Relaxed structures from a DFT study of Mn at the coincidence interface of Rh(111) with TiN(001)

They can include metastable forms and reference structures, such as a clean host or a free molecule. Learned potentials proposed many of the starting structures, and made any amorphous part.

A periodic cell (MnN44Rh95Ti44, net moment 2.6 μB), relaxed in r2SCAN with the first 38 atoms held:
184
Lattice="-2.6874 9.3093 0 -10.7495 0 0 0.4083 1.3822 21.9983" pbc="T T T"
N -6.881 10.196 18.382
Ti -6.222 1.343 18.542
N -8.317 1.757 18.542
N -1.761 2.547 18.546
Ti -3.831 2.932 18.534
N -5.904 3.469 18.491
Ti -7.936 3.831 18.547
N -10.029 4.297 18.529
N -3.457 5.067 18.523
Ti -5.543 5.539 18.524
N -7.606 6.022 18.494
N -11.761 6.814 18.474
N -5.158 7.612 18.507
Ti -7.256 8.15 18.543
N -9.307 8.539 18.509
Ti -4.852 9.744 18.547
Ti -10.439 2.173 18.62
Ti -1.404 4.754 18.635
Ti -9.648 6.369 18.592
Ti -3.11 7.27 18.577
Ti -11.348 8.917 18.623
N -2.752 9.334 18.558
Rh -2.211 2.111 20.636
Rh -3.568 4.478 20.612
Rh -7.611 6.613 20.608
Rh -4.902 6.829 20.635
Rh -8.946 8.991 20.632
Rh -7.676 2.021 20.659
Rh -6.253 4.283 20.658
Rh -3.489 9.085 20.696
Rh -4.891 2.052 20.825
Rh -9.053 4.38 20.77
Rh -6.227 9.084 20.819
Rh -2.175 6.724 20.885
Rh -10.283 2.064 21.022
Rh -0.878 4.394 21.004
Rh -10.323 6.718 20.964
Rh -11.631 9.037 21.001
Rh -6.692 4.532 0.907
Rh -8.051 6.852 0.937
Rh -8.05 2.212 0.964
Rh -5.346 2.225 0.958
Rh -2.689 2.228 1.022
Rh -9.372 4.549 1.045
Rh -4.018 4.578 0.958
Rh -5.342 6.899 0.972
Rh -9.406 9.179 0.953
Rh -6.693 9.214 0.993
Rh -10.703 6.891 1.122
Rh -2.661 6.868 1.103
Rh -12.043 9.214 1.146
Rh -4.02 9.197 1.053
Rh -10.704 2.222 1.159
Rh -1.307 4.544 1.153
Rh -5.367 3.764 3.136
Rh -6.706 6.081 3.138
Rh -6.701 1.444 3.168
Rh -4.034 1.437 3.176
Rh -1.33 1.442 3.223
Rh -8.023 3.769 3.19
Rh -2.695 3.766 3.219
Rh -9.357 6.101 3.244
Rh -4.04 6.096 3.196
Rh -8.048 8.418 3.182
Rh -5.379 8.422 3.188
Rh -2.665 8.421 3.25
Rh -9.349 1.448 3.281
Rh -10.697 3.777 3.279
Rh -12.056 6.098 3.271
Rh -10.698 8.431 3.279
Rh -10.721 0.668 5.409
Rh -5.376 0.655 5.412
Rh -2.682 0.653 5.369
Rh -6.717 2.984 5.422
Rh -4.042 2.976 5.369
Rh -1.321 2.988 5.385
Rh -8.048 5.315 5.444
Rh -5.388 5.313 5.364
Rh -2.669 5.312 5.374
Rh -6.727 7.645 5.377
Rh -4.023 7.638 5.372
Rh -12.053 7.659 5.448
Rh -8.023 0.663 5.491
Rh -9.367 2.993 5.468
Rh -10.708 5.333 5.465
Rh -9.372 7.65 5.5
Rh -2.685 2.207 7.502
Rh -4.024 4.539 7.498
Rh -1.332 4.54 7.547
Rh -5.379 6.885 7.507
Rh -2.679 6.852 7.533
Rh -4.016 9.18 7.518
Rh -10.744 2.218 7.567
Rh -5.381 2.208 7.575
Rh -6.72 4.538 7.602
Rh -12.083 9.198 7.631
Mn -6.747 9.194 7.562
Rh -8.016 2.218 7.731
Rh -9.376 4.545 7.717
Rh -10.73 6.882 7.711
Rh -8.053 6.854 7.684
Rh -9.387 9.182 7.78
Rh -3.993 1.435 9.695
Rh -1.348 1.42 9.74
Rh -5.318 3.768 9.731
Rh -2.686 3.751 9.719
Rh -4.044 6.077 9.694
Rh -5.38 8.424 9.687
Rh -9.474 1.423 9.795
Rh -10.825 3.73 9.761
Rh -6.658 6.07 9.78
Rh -1.418 6.053 9.768
Rh -2.732 8.386 9.777
Rh -10.839 8.448 10.045
Rh -7.982 8.369 9.982
Rh -6.657 1.407 10.07
Rh -8.075 3.752 10.088
Rh -9.465 6.1 10.094
Ti -1.731 2.636 12.017
Ti -3.434 5.088 11.973
Ti -5.114 7.58 12.008
Ti -4.129 0.84 12.082
Ti -8.367 1.755 12.114
Ti -5.87 3.42 12.101
Ti -10.072 4.268 12.104
Ti -7.598 5.973 12.12
Ti -11.799 6.845 12.095
Ti -2.744 9.447 12.087
N -6.269 1.329 12.186
N -7.969 3.855 12.206
N -9.673 6.373 12.202
N -7.245 8.084 12.181
Ti -9.327 8.529 12.164
N -11.378 8.918 12.18
N -10.42 2.185 12.316
N -3.803 3.001 12.302
N -1.378 4.708 12.334
N -5.51 5.525 12.295
N -3.079 7.234 12.293
N -4.783 9.779 12.28
N -6.867 10.199 14.243
Ti -6.266 1.327 14.292
N -8.339 1.739 14.275
Ti -10.423 2.172 14.333
N -1.738 2.585 14.31
Ti -3.796 3.003 14.286
N -5.892 3.429 14.269
Ti -7.976 3.856 14.312
N -10.051 4.283 14.29
Ti -1.38 4.72 14.308
N -3.446 5.12 14.31
Ti -5.515 5.543 14.293
N -7.605 5.97 14.266
Ti -9.687 6.381 14.302
N -11.759 6.821 14.277
Ti -3.09 7.246 14.293
N -5.157 7.658 14.268
Ti -7.231 8.082 14.288
N -9.317 8.51 14.261
Ti -11.401 8.925 14.314
N -2.715 9.357 14.286
Ti -4.779 9.77 14.29
N -6.266 1.326 16.414
Ti -8.344 1.736 16.411
Ti -1.739 2.581 16.443
N -3.816 3.004 16.435
Ti -5.897 3.449 16.387
N -7.973 3.861 16.432
Ti -10.049 4.277 16.439
Ti -3.441 5.107 16.446
N -5.525 5.545 16.436
Ti -7.611 6.003 16.392
N -9.682 6.401 16.434
Ti -11.759 6.819 16.434
Ti -5.157 7.637 16.405
N -7.238 8.089 16.418
Ti -9.318 8.527 16.378
Ti -2.72 9.355 16.431
N -4.792 9.767 16.439
Ti -6.866 10.188 16.358
N -10.414 2.16 16.481
N -1.373 4.692 16.479
N -3.084 7.23 16.456
N -11.395 8.939 16.451

A periodic cell (MnN44Rh95Ti44, net moment 2.4 μB), relaxed in r2SCAN with the first 38 atoms held:
184
Lattice="-2.6874 9.3093 0 -10.7495 0 0 0.4083 1.3822 21.9983" pbc="T T T"
N -6.881 10.196 18.382
Ti -6.222 1.343 18.542
N -8.317 1.757 18.542
N -1.761 2.547 18.546
Ti -3.831 2.932 18.534
N -5.904 3.469 18.491
Ti -7.936 3.831 18.547
N -10.029 4.297 18.529
N -3.457 5.067 18.523
Ti -5.543 5.539 18.524
N -7.606 6.022 18.494
N -11.761 6.814 18.474
N -5.158 7.612 18.507
Ti -7.256 8.15 18.543
N -9.307 8.539 18.509
Ti -4.852 9.744 18.547
Ti -10.439 2.173 18.62
Ti -1.404 4.754 18.635
Ti -9.648 6.369 18.592
Ti -3.11 7.27 18.577
Ti -11.348 8.917 18.623
N -2.752 9.334 18.558
Rh -2.211 2.111 20.636
Rh -3.568 4.478 20.612
Rh -7.611 6.613 20.608
Rh -4.902 6.829 20.635
Rh -8.946 8.991 20.632
Rh -7.676 2.021 20.659
Rh -6.253 4.283 20.658
Rh -3.489 9.085 20.696
Rh -4.891 2.052 20.825
Rh -9.053 4.38 20.77
Rh -6.227 9.084 20.819
Rh -2.175 6.724 20.885
Rh -10.283 2.064 21.022
Rh -0.878 4.394 21.004
Rh -10.323 6.718 20.964
Rh -11.631 9.037 21.001
Rh -6.69 4.526 0.9
Rh -8.048 6.847 0.939
Rh -8.05 2.211 0.959
Rh -5.346 2.221 0.961
Rh -2.684 2.226 1.028
Rh -9.367 4.547 1.048
Rh -4.017 4.576 0.957
Rh -5.34 6.894 0.973
Rh -9.406 9.178 0.961
Rh -6.687 9.209 0.991
Rh -10.699 6.887 1.121
Rh -2.657 6.864 1.105
Rh -12.042 9.214 1.145
Rh -4.016 9.194 1.053
Rh -10.699 2.219 1.159
Rh -1.301 4.541 1.152
Rh -5.363 3.764 3.135
Rh -6.701 6.082 3.148
Rh -6.694 1.439 3.18
Rh -4.033 1.433 3.172
Rh -1.33 1.429 3.238
Rh -8.02 3.765 3.192
Rh -2.692 3.755 3.207
Rh -9.356 6.096 3.248
Rh -4.032 6.09 3.196
Rh -8.045 8.411 3.178
Rh -5.379 8.42 3.178
Rh -9.348 1.442 3.286
Rh -10.698 3.771 3.283
Rh -12.053 6.095 3.274
Rh -10.69 8.428 3.269
Rh -2.659 8.412 3.251
Rh -10.717 0.649 5.415
Rh -5.381 0.648 5.403
Rh -2.683 0.648 5.371
Rh -6.713 2.978 5.421
Rh -4.038 2.981 5.362
Rh -1.319 2.984 5.387
Rh -5.379 5.311 5.365
Rh -2.665 5.312 5.379
Rh -6.727 7.639 5.376
Rh -4.018 7.627 5.367
Rh -8.026 0.655 5.491
Rh -9.366 2.991 5.473
Rh -10.713 5.33 5.471
Rh -8.047 5.311 5.451
Rh -12.057 7.645 5.458
Rh -9.38 7.641 5.502
Rh -2.677 2.212 7.503
Rh -4.022 4.538 7.492
Rh -1.329 4.53 7.547
Rh -5.379 6.864 7.501
Rh -6.72 9.188 7.543
Rh -4.011 9.164 7.523
Rh -10.735 2.195 7.572
Rh -5.377 2.189 7.574
Rh -6.711 4.514 7.606
Mn -2.667 6.845 7.55
Rh -12.081 9.195 7.633
Rh -8.014 2.217 7.734
Rh -9.368 4.548 7.721
Rh -10.719 6.881 7.714
Rh -8.049 6.851 7.697
Rh -9.374 9.184 7.779
Rh -3.977 1.43 9.695
Rh -1.328 1.409 9.749
Rh -5.307 3.746 9.73
Rh -2.676 3.747 9.712
Rh -4.022 6.062 9.675
Rh -5.349 8.39 9.681
Rh -9.466 1.412 9.805
Rh -10.812 3.719 9.762
Rh -6.642 6.043 9.791
Rh -1.402 6.045 9.77
Rh -2.719 8.357 9.78
Rh -10.835 8.431 10.035
Rh -7.949 8.356 10.016
Rh -6.658 1.396 10.076
Rh -8.069 3.74 10.087
Rh -9.444 6.092 10.092
Ti -1.731 2.637 12.01
Ti -3.432 5.085 11.99
Ti -5.111 7.588 12.027
Ti -4.131 0.849 12.076
Ti -8.368 1.757 12.118
Ti -5.873 3.426 12.102
Ti -10.075 4.271 12.107
Ti -7.604 5.975 12.125
Ti -11.799 6.847 12.107
Ti -2.742 9.455 12.076
N -6.269 1.332 12.188
N -7.969 3.857 12.207
N -9.676 6.373 12.202
N -7.25 8.089 12.167
Ti -9.332 8.535 12.163
N -11.379 8.92 12.18
N -10.421 2.191 12.318
N -3.804 3.003 12.305
N -1.38 4.713 12.332
N -5.508 5.532 12.279
N -3.08 7.242 12.287
N -4.784 9.787 12.28
N -6.869 10.2 14.244
Ti -6.267 1.33 14.293
N -8.34 1.741 14.276
Ti -10.424 2.174 14.335
N -1.738 2.588 14.31
Ti -3.798 3.004 14.286
N -5.893 3.432 14.267
Ti -7.978 3.858 14.312
N -10.052 4.285 14.291
Ti -1.382 4.72 14.311
N -3.447 5.122 14.306
Ti -5.517 5.546 14.292
N -7.606 5.973 14.264
Ti -9.688 6.383 14.303
N -11.761 6.823 14.276
Ti -3.09 7.247 14.294
N -5.159 7.662 14.264
Ti -7.234 8.088 14.286
N -9.319 8.512 14.261
Ti -11.404 8.928 14.315
N -2.716 9.361 14.283
Ti -4.778 9.772 14.287
N -6.267 1.327 16.414
Ti -8.345 1.737 16.412
Ti -1.739 2.583 16.444
N -3.816 3.005 16.435
Ti -5.897 3.451 16.385
N -7.974 3.862 16.433
Ti -10.05 4.278 16.439
Ti -3.442 5.108 16.442
N -5.526 5.546 16.433
Ti -7.611 6.004 16.39
N -9.682 6.403 16.435
Ti -11.76 6.82 16.431
Ti -5.157 7.638 16.4
N -7.239 8.091 16.414
Ti -9.32 8.528 16.378
Ti -2.721 9.355 16.431
N -4.793 9.768 16.438
Ti -6.866 10.189 16.36
N -10.415 2.161 16.482
N -1.373 4.693 16.479
N -3.085 7.232 16.456
N -11.395 8.94 16.451

A periodic cell (MnN44Rh95Ti44, net moment 2.6 μB), relaxed in r2SCAN with the first 38 atoms held:
184
Lattice="-2.6874 9.3093 0 -10.7495 0 0 0.4083 1.3822 21.9983" pbc="T T T"
N -6.881 10.196 18.382
Ti -6.222 1.343 18.542
N -8.317 1.757 18.542
N -1.761 2.547 18.546
Ti -3.831 2.932 18.534
N -5.904 3.469 18.491
Ti -7.936 3.831 18.547
N -10.029 4.297 18.529
N -3.457 5.067 18.523
Ti -5.543 5.539 18.524
N -7.606 6.022 18.494
N -11.761 6.814 18.474
N -5.158 7.612 18.507
Ti -7.256 8.15 18.543
N -9.307 8.539 18.509
Ti -4.852 9.744 18.547
Ti -10.439 2.173 18.62
Ti -1.404 4.754 18.635
Ti -9.648 6.369 18.592
Ti -3.11 7.27 18.577
Ti -11.348 8.917 18.623
N -2.752 9.334 18.558
Rh -2.211 2.111 20.636
Rh -3.568 4.478 20.612
Rh -7.611 6.613 20.608
Rh -4.902 6.829 20.635
Rh -8.946 8.991 20.632
Rh -7.676 2.021 20.659
Rh -6.253 4.283 20.658
Rh -3.489 9.085 20.696
Rh -4.891 2.052 20.825
Rh -9.053 4.38 20.77
Rh -6.227 9.084 20.819
Rh -2.175 6.724 20.885
Rh -10.283 2.064 21.022
Rh -0.878 4.394 21.004
Rh -10.323 6.718 20.964
Rh -11.631 9.037 21.001
Rh -6.691 4.532 0.904
Rh -8.048 6.858 0.941
Rh -8.049 2.215 0.956
Rh -5.345 2.226 0.959
Rh -2.686 2.229 1.022
Rh -9.367 4.555 1.043
Rh -4.015 4.58 0.963
Rh -5.342 6.901 0.974
Rh -9.403 9.185 0.957
Rh -6.69 9.217 0.988
Rh -10.698 6.895 1.121
Rh -2.657 6.873 1.104
Rh -12.038 9.22 1.144
Rh -4.018 9.201 1.053
Rh -10.698 2.225 1.158
Rh -1.301 4.546 1.15
Rh -5.367 3.772 3.133
Rh -6.703 6.093 3.149
Rh -6.695 1.448 3.179
Rh -4.029 1.445 3.173
Rh -1.331 1.443 3.234
Rh -8.015 3.777 3.181
Rh -2.698 3.776 3.205
Rh -9.355 6.103 3.246
Rh -4.037 6.1 3.194
Rh -8.046 8.422 3.18
Rh -5.374 8.428 3.186
Rh -2.66 8.418 3.239
Rh -9.349 1.456 3.284
Rh -10.694 3.776 3.279
Rh -12.05 6.099 3.27
Rh -10.698 8.437 3.278
Rh -10.714 0.677 5.411
Rh -5.383 0.667 5.404
Rh -2.678 0.663 5.37
Rh -6.715 2.991 5.422
Rh -4.035 2.994 5.363
Rh -1.317 2.996 5.384
Rh -8.044 5.323 5.445
Rh -5.381 5.317 5.362
Rh -2.663 5.32 5.372
Rh -4.012 7.643 5.365
Rh -12.051 7.664 5.446
Rh -6.725 7.653 5.378
Rh -8.031 0.676 5.495
Rh -9.364 3.008 5.475
Rh -10.705 5.331 5.467
Rh -9.379 7.654 5.499
Rh -2.674 2.211 7.501
Rh -1.323 4.536 7.541
Rh -4.015 4.556 7.495
Rh -5.377 6.878 7.505
Rh -2.674 6.872 7.53
Rh -6.723 9.202 7.545
Rh -4.015 9.185 7.514
Mn -10.733 2.221 7.57
Rh -5.372 2.213 7.575
Rh -6.71 4.539 7.602
Rh -12.079 9.214 7.63
Rh -8.008 2.23 7.744
Rh -9.366 4.569 7.718
Rh -10.721 6.887 7.71
Rh -8.044 6.874 7.688
Rh -9.376 9.195 7.783
Rh -3.98 1.447 9.703
Rh -1.328 1.437 9.714
Rh -5.304 3.768 9.731
Rh -2.668 3.752 9.706
Rh -4.035 6.086 9.69
Rh -5.354 8.416 9.69
Rh -9.474 1.45 9.8
Rh -10.809 3.732 9.752
Rh -6.653 6.068 9.781
Rh -1.41 6.062 9.766
Rh -2.721 8.411 9.761
Rh -7.955 8.381 10.014
Rh -10.829 8.457 10.034
Rh -6.654 1.417 10.08
Rh -8.075 3.757 10.087
Rh -9.451 6.119 10.097
Ti -1.737 2.627 12.019
Ti -3.435 5.084 11.966
Ti -5.114 7.577 12.007
Ti -4.131 0.838 12.082
Ti -8.366 1.747 12.127
Ti -5.87 3.421 12.099
Ti -10.077 4.267 12.107
Ti -7.601 5.967 12.122
Ti -11.801 6.844 12.092
Ti -2.751 9.434 12.105
N -6.27 1.327 12.191
N -7.97 3.853 12.207
N -9.678 6.37 12.203
N -7.249 8.081 12.17
Ti -9.332 8.528 12.167
N -11.382 8.918 12.18
N -10.42 2.174 12.298
N -3.807 3 12.306
N -1.377 4.7 12.328
N -5.511 5.522 12.294
N -3.083 7.23 12.302
N -4.786 9.778 12.287
N -6.87 10.195 14.245
Ti -6.268 1.327 14.293
N -8.341 1.737 14.275
Ti -10.425 2.171 14.332
N -1.739 2.582 14.308
Ti -3.797 3.001 14.286
N -5.893 3.428 14.27
Ti -7.978 3.855 14.31
N -10.053 4.279 14.286
Ti -1.384 4.718 14.308
N -3.447 5.116 14.312
Ti -5.516 5.542 14.295
N -7.607 5.968 14.265
Ti -9.689 6.377 14.302
N -11.761 6.818 14.277
Ti -3.091 7.239 14.296
N -5.16 7.656 14.27
Ti -7.235 8.081 14.287
N -9.32 8.508 14.262
Ti -11.402 8.92 14.316
N -2.717 9.354 14.287
Ti -4.783 9.764 14.293
N -6.267 1.325 16.415
Ti -8.345 1.735 16.409
Ti -1.738 2.581 16.441
N -3.817 3.003 16.436
Ti -5.898 3.448 16.387
N -7.974 3.86 16.433
Ti -10.05 4.275 16.436
Ti -3.442 5.105 16.446
N -5.526 5.544 16.436
Ti -7.612 6.002 16.391
N -9.683 6.4 16.434
Ti -11.759 6.817 16.434
Ti -5.158 7.635 16.407
N -7.239 8.088 16.416
Ti -9.321 8.525 16.378
Ti -2.72 9.354 16.428
N -4.794 9.766 16.44
Ti -6.867 10.187 16.359
N -10.416 2.159 16.479
N -1.373 4.69 16.477
N -3.085 7.229 16.458
N -11.395 8.937 16.452

A periodic cell (MnN44Rh95Ti44, net moment 2.7 μB), relaxed in r2SCAN with the first 38 atoms held:
184
Lattice="-2.6874 9.3093 0 -10.7495 0 0 0.4083 1.3822 21.9983" pbc="T T T"
N -6.881 10.196 18.382
Ti -6.222 1.343 18.542
N -8.317 1.757 18.542
N -1.761 2.547 18.546
Ti -3.831 2.932 18.534
N -5.904 3.469 18.491
Ti -7.936 3.831 18.547
N -10.029 4.297 18.529
N -3.457 5.067 18.523
Ti -5.543 5.539 18.524
N -7.606 6.022 18.494
N -11.761 6.814 18.474
N -5.158 7.612 18.507
Ti -7.256 8.15 18.543
N -9.307 8.539 18.509
Ti -4.852 9.744 18.547
Ti -10.439 2.173 18.62
Ti -1.404 4.754 18.635
Ti -9.648 6.369 18.592
Ti -3.11 7.27 18.577
Ti -11.348 8.917 18.623
N -2.752 9.334 18.558
Rh -2.211 2.111 20.636
Rh -3.568 4.478 20.612
Rh -7.611 6.613 20.608
Rh -4.902 6.829 20.635
Rh -8.946 8.991 20.632
Rh -7.676 2.021 20.659
Rh -6.253 4.283 20.658
Rh -3.489 9.085 20.696
Rh -4.891 2.052 20.825
Rh -9.053 4.38 20.77
Rh -6.227 9.084 20.819
Rh -2.175 6.724 20.885
Rh -10.283 2.064 21.022
Rh -0.878 4.394 21.004
Rh -10.323 6.718 20.964
Rh -11.631 9.037 21.001
Rh -6.686 4.531 0.899
Rh -8.045 6.855 0.939
Rh -8.047 2.215 0.955
Rh -5.343 2.228 0.957
Rh -2.685 2.23 1.026
Rh -9.364 4.554 1.046
Rh -4.015 4.582 0.958
Rh -5.339 6.901 0.975
Rh -9.4 9.183 0.957
Rh -6.687 9.216 0.986
Rh -10.698 6.894 1.117
Rh -2.656 6.869 1.102
Rh -12.037 9.216 1.142
Rh -4.014 9.197 1.054
Rh -10.694 2.223 1.155
Rh -1.302 4.545 1.151
Rh -5.361 3.771 3.135
Rh -6.7 6.089 3.148
Rh -6.69 1.445 3.172
Rh -4.025 1.445 3.163
Rh -1.33 1.441 3.229
Rh -8.015 3.77 3.189
Rh -2.687 3.774 3.215
Rh -9.35 6.095 3.235
Rh -4.033 6.099 3.195
Rh -8.042 8.419 3.178
Rh -5.373 8.425 3.188
Rh -2.655 8.423 3.249
Rh -9.348 1.454 3.273
Rh -10.695 3.776 3.275
Rh -12.047 6.104 3.269
Rh -10.691 8.433 3.272
Rh -10.71 0.671 5.405
Rh -5.377 0.663 5.393
Rh -2.683 0.659 5.367
Rh -6.711 2.978 5.424
Rh -4.035 2.992 5.361
Rh -1.313 2.988 5.383
Rh -8.042 5.319 5.447
Rh -5.383 5.319 5.363
Rh -2.657 5.318 5.37
Rh -4.01 7.641 5.368
Rh -6.731 7.654 5.387
Rh -8.018 0.669 5.476
Rh -9.361 3.005 5.464
Rh -10.701 5.336 5.461
Rh -12.037 7.664 5.45
Rh -9.372 7.653 5.488
Rh -2.674 2.217 7.501
Rh -1.328 4.532 7.539
Rh -4.016 4.561 7.496
Rh -5.372 6.887 7.507
Rh -2.665 6.852 7.529
Rh -6.726 9.207 7.546
Rh -4.008 9.185 7.517
Rh -10.727 2.218 7.562
Rh -5.378 2.211 7.577
Rh -6.703 4.524 7.606
Rh -12.071 9.202 7.622
Rh -8.01 2.22 7.727
Rh -9.365 4.574 7.714
Rh -10.714 6.901 7.715
Rh -8.041 6.869 7.691
Mn -9.372 9.19 7.807
Rh -3.983 1.442 9.693
Rh -1.323 1.426 9.738
Rh -5.299 3.769 9.733
Rh -2.672 3.751 9.712
Rh -4.03 6.082 9.693
Rh -5.346 8.413 9.689
Rh -9.448 1.426 9.785
Rh -10.807 3.736 9.752
Rh -1.402 6.049 9.768
Rh -6.642 6.06 9.781
Rh -2.719 8.396 9.765
Rh -10.849 8.426 10.042
Rh -7.928 8.357 10.023
Rh -6.658 1.443 10.08
Rh -8.066 3.759 10.088
Rh -9.448 6.115 10.093
Ti -1.732 2.632 12.008
Ti -3.436 5.084 11.971
Ti -5.11 7.58 12.021
Ti -4.131 0.836 12.084
Ti -8.373 1.752 12.122
Ti -5.871 3.42 12.101
Ti -10.074 4.269 12.101
Ti -7.602 5.972 12.128
Ti -11.803 6.847 12.094
Ti -2.744 9.446 12.08
N -6.271 1.319 12.193
N -7.971 3.855 12.209
N -9.676 6.369 12.204
N -7.249 8.085 12.181
Ti -9.335 8.532 12.164
N -11.381 8.926 12.19
N -10.423 2.185 12.319
N -3.806 2.998 12.305
N -1.381 4.706 12.333
N -5.511 5.523 12.293
N -3.082 7.231 12.302
N -4.786 9.779 12.285
N -6.869 10.197 14.246
Ti -6.268 1.327 14.294
N -8.342 1.739 14.278
Ti -10.426 2.174 14.335
N -1.739 2.584 14.312
Ti -3.797 3.002 14.286
N -5.893 3.429 14.269
Ti -7.978 3.856 14.312
N -10.054 4.283 14.29
Ti -1.382 4.72 14.307
N -3.447 5.118 14.312
Ti -5.517 5.542 14.295
N -7.607 5.97 14.267
Ti -9.69 6.38 14.302
N -11.761 6.82 14.278
Ti -3.09 7.243 14.296
N -5.159 7.658 14.27
Ti -7.235 8.085 14.289
N -9.32 8.509 14.262
Ti -11.405 8.926 14.318
N -2.717 9.357 14.288
Ti -4.779 9.768 14.29
N -6.267 1.326 16.416
Ti -8.345 1.736 16.412
Ti -1.739 2.582 16.445
N -3.817 3.004 16.436
Ti -5.898 3.449 16.387
N -7.974 3.861 16.433
Ti -10.05 4.276 16.441
Ti -3.442 5.106 16.446
N -5.525 5.544 16.436
Ti -7.612 6.002 16.391
N -9.682 6.401 16.435
Ti -11.759 6.818 16.435
Ti -5.158 7.636 16.404
N -7.239 8.089 16.417
Ti -9.321 8.527 16.381
Ti -2.72 9.355 16.434
N -4.793 9.767 16.44
Ti -6.867 10.188 16.36
N -10.416 2.16 16.483
N -1.373 4.691 16.479
N -3.085 7.23 16.459
N -11.396 8.939 16.453
